Formula	System	Theory	Remark	Result
amorphous phase of InGaZnO4 (270 K/ps quench)	O atom (bonded to 2 In and 2 Ga at 1.92 to 2.18 Å), defect-free, quenched sample 4	r²SCAN	such values missed their lab check; a learned potential made the glass	quadrupole coupling C_Q of ¹⁷O 1.28 MHz; field-gradient asymmetry η 0.85
amorphous InGaZnO_x (In/Ga/Zn molar ratio 4/2/3)	O atom (bonded to 2 In and 1 Ga; 3.35 Å from the defect) at an O vacancy (charge +2; the missing O was bonded to 4 In; nearest metals In at 2.3 Å, In at 2.3 Å, In at 2.6 Å, In at 2.6 Å and In at 3.3 Å)	HSE06 on r²SCAN geometries	such values missed their lab check; a learned potential made the glass	quadrupole coupling C_Q of ¹⁷O 4.94 MHz
amorphous In-Zn-O with In:Zn = 1:3	O atom (bonded to 1 In and 3 Zn; 3.77 Å from the defect) at an O vacancy holding one H (charge -1; as H on metal; the missing O was bonded to 1 In and 3 Zn; nearest metals Zn at 1.5 Å, Zn at 1.8 Å, In at 2.0 Å, Zn at 2.5 Å and Zn at 3.1 Å)	r²SCAN	such values missed their lab check; a learned potential made the glass; it may ionize in a larger cell; metals trap two of the electrons, and in HSE06 such forms are almost never as stable as charge +1	quadrupole coupling C_Q of ¹⁷O 5.38 MHz; field-gradient asymmetry η 0.78
amorphous In-Zn-O with In:Zn = 5:1	O atom (bonded to 3 In; 2.70 Å from the defect) at an O vacancy (charge 0; the missing O was bonded to 3 In; nearest metals In at 1.9 Å, In at 2.5 Å, In at 2.5 Å, In at 3.1 Å and In at 3.3 Å)	LAK on r²SCAN geometries	such values missed their lab check; a learned potential made the glass; it may ionize in a larger cell	quadrupole coupling C_Q of ¹⁷O 3.58 MHz
amorphous In-Ga-O with In:Ga = 3:1	O atom (bonded to 3 In at 2.13 to 2.24 Å), defect-free, quenched sample 2	r²SCAN	such values missed their lab check; a learned potential made the glass	quadrupole coupling C_Q of ¹⁷O 3.65 MHz; field-gradient asymmetry η 0.76
amorphous InGaZnO_x (In/Ga/Zn molar ratio 10/1/1)	O atom (bonded to 3 In and 1 Zn; 3.26 Å from the defect) at interstitial H (charge -1; as a hydroxyl; nearest metals In at 2.6 Å, Ga at 2.7 Å, In at 2.7 Å, In at 3.1 Å and Zn at 3.2 Å)	r²SCAN	such values missed their lab check; a learned potential made the glass; metals trap two of the electrons, and in HSE06 such forms are almost never as stable as charge +1; includes a lasting rearrangement of the glass	quadrupole coupling C_Q of ¹⁷O 1.85 MHz; field-gradient asymmetry η 0.67
amorphous Ga-Zn-O with Ga:Zn = 2:1	O atom (bonded to 1 Ga and 2 Zn at 1.80 to 1.98 Å), defect-free, quenched sample 1	r²SCAN	such values missed their lab check; a learned potential made the glass	quadrupole coupling C_Q of ¹⁷O 4.90 MHz; field-gradient asymmetry η 0.43
amorphous Ga-Zn-O with Ga:Zn = 1:5	O atom (bonded to 1 Ga and 2 Zn at 1.85 to 1.97 Å), defect-free, quenched sample 2	LAK on r²SCAN geometries	such values missed their lab check; a learned potential made the glass	quadrupole coupling C_Q of ¹⁷O 5.65 MHz
amorphous Ga-Zn-O with Ga:Zn = 1:2	O atom (bonded to 3 Ga; 3.26 Å from the defect) at interstitial H (charge +1; as a hydroxyl; nearest metals Zn at 2.5 Å, Zn at 2.5 Å, Zn at 2.7 Å, Zn at 2.9 Å and Zn at 3.2 Å)	LAK on r²SCAN geometries	such values missed their lab check; a learned potential made the glass; includes a lasting rearrangement of the glass	quadrupole coupling C_Q of ¹⁷O 4.78 MHz
amorphous InGaZnO_x (In/Ga/Zn molar ratio 5/1/3)	O atom (bonded to 2 In and 1 Zn; 3.91 Å from the defect) at interstitial H (charge -1; as H on metal; nearest metals In at 1.8 Å, Ga at 2.0 Å, Ga at 2.6 Å, Zn at 2.8 Å and In at 3.4 Å)	HSE06 on r²SCAN geometries	such values missed their lab check; a learned potential made the glass; usually not the lowest form at this charge	quadrupole coupling C_Q of ¹⁷O 4.00 MHz
amorphous Ga2O3	O atom (bonded to 3 Ga; 3.54 Å from the defect) at an O vacancy (charge 0; the missing O was bonded to 3 Ga; nearest metals Ga at 1.4 Å, Ga at 1.6 Å, Ga at 2.1 Å, Ga at 3.0 Å and Ga at 3.4 Å)	r²SCAN	such values missed their lab check; a learned potential made the glass	quadrupole coupling C_Q of ¹⁷O 4.65 MHz; field-gradient asymmetry η 0.20
amorphous InGaZnO_x (In/Ga/Zn molar ratio 1/1/4)	O atom (bonded to 1 In and 2 Ga at 1.83 to 2.18 Å), defect-free, quenched sample 4	r²SCAN with semicore states	such values missed their lab check; a learned potential made the glass	quadrupole coupling C_Q of ¹⁷O 4.88 MHz